Calculated properties

According to SevenNet-0 (machine-learned potential), Hg2CuTi-type Ti2CoGe has a C11 of 125.9 GPa, a C12 of 146.5 GPa and a C44 of -2153 GPa.
According to SevenNet-l3i5 (machine-learned potential), Na3PS3 [R3m] has a C11 of 20.83 GPa, a C12 of 9.85 GPa, a C13 of 21.62 GPa, a C33 of 41.37 GPa and a C44 of -0.74 GPa.
At the CHGNet 0.3.0 (machine-learned potential) level, trigonal DyV2O6 [P-31m] shows a C11 of 151.2 GPa, a C12 of 189.0 GPa, a C13 of 101.5 GPa, a C33 of 157.8 GPa and a C44 of 33.57 GPa.
At the MACE-MPA-0 (machine-learned potential) level, Na2SrSiO4 [I-42m] shows a C11 of 156.7 GPa, a C12 of 3.84 GPa, a C13 of 61.27 GPa, a C33 of 99.81 GPa, a C44 of -39.99 GPa and a highest phonon frequency at q = 0 for the cell used in the calculation of 820.7 cm-1.
At the MACE-MPA-0 (machine-learned potential) level, MgCd3B8 [P6/mmm] shows a C11 of 295.9 GPa, a C12 of 123.1 GPa, a C13 of 68.11 GPa, a C33 of 106.8 GPa, a C44 of -17.00 GPa and a highest phonon frequency at q = 0 for the cell used in the calculation of 632.0 cm-1.
At the PBEsol level, rhombohedral YAl2Ga2N5 [R3m] (remark: doubtful: the cell is unstable against strain in DFT) shows a C11 of 199.0 GPa, a C12 of 200.2 GPa, a C13 of 80.72 GPa, a C33 of 372.1 GPa and a C44 of -504.9 GPa.
According to SevenNet-0 (machine-learned potential), rhombohedral WAu5 [R32] has a C11 of 240.1 GPa, a C12 of 181.8 GPa, a C13 of 148.9 GPa, a C33 of 143.3 GPa and a C44 of 0.34 GPa.
According to PET-OMat-S (machine-learned potential), cubic ZnAu2Sn [Fm-3m] (remark: doubtful: the cell is unstable against strain in DFT) has a C11 of 64.93 GPa, a C12 of 76.93 GPa and a C44 of -29.14 GPa.
According to PET-MAD-S 1.6+D3(BJ) (machine-learned potential), SrPdF6 [R-3] has a C11 of 36.67 GPa, a C12 of 22.81 GPa, a C13 of 19.64 GPa, a C33 of 43.30 GPa and a C44 of 16.14 GPa.
According to PBEsol, rhombohedral CaCd2Zn2S5 [R3m] (remark: doubtful: the cell is unstable against strain in DFT) has a C11 of 70.47 GPa, a C12 of 58.52 GPa, a C13 of 42.10 GPa, a C33 of 111.9 GPa and a C44 of -65.01 GPa.
According to PBEsol, rhombohedral AuSbF6 [R-3] has a C11 of 4.37 GPa, a C12 of 5.49 GPa, a C13 of 6.39 GPa, a C33 of 12.62 GPa and a C44 of -2.40 GPa.
According to EAM (force field), cubic Mg2AuCu [Fm-3m] has a C11 of 81.63 GPa, a C12 of 87.25 GPa and a C44 of 51.42 GPa.
According to HISS, tetragonal Mn2Sn [I4/mmm] (remark: doubtful) has a C11 of 28.91 GPa, a C12 of 38.28 GPa, a C13 of 59.03 GPa, a C33 of 69.94 GPa and a C44 of 43.33 GPa.
At the MACE-MPA-0 (machine-learned potential) level, tetragonal BiSeO [I4/mmm] shows a C11 of 118.2 GPa, a C12 of 76.71 GPa, a C13 of 48.31 GPa, a C33 of 127.0 GPa and a C44 of -1.77 GPa.
At the PET-OMAD-S (machine-learned potential) level, cubic PdRhIn2 [Fm-3m] shows a C11 of 140.8 GPa, a C12 of 147.1 GPa and a C44 of 69.12 GPa.
At the SevenNet-l3i5 (machine-learned potential) level, rhombohedral Ba2PdGa [R3m] shows a C11 of 27.07 GPa, a C12 of 13.56 GPa, a C13 of 0.12 GPa, a C33 of 0.11 GPa and a C44 of 0.00 GPa.